First-principles data

compound, symmetry, functional, result
Cs2Al2As2O7, P-3m1, HSE, "computed smallest direct band-gap energy Eg,dir 5.54 eV; calculated density 3.88 g/cm³; E_hull (compound itself excluded from the hull) 16 meV atom⁻¹"
MoTeSe, P-6m2, HSE, "computed smallest direct band-gap energy Eg,dir 0.93 eV"